First-principles data

crystal & symmetry & functional & electron mass (along a) [m_e] & electron mass (along c) [m_e] & electron mass (along b) [m_e] \\
\hline
disodium ditungstate & Cmc2$_{1}$ & DFT-r2SCAN & 0.87 & 3.5 & 12 \\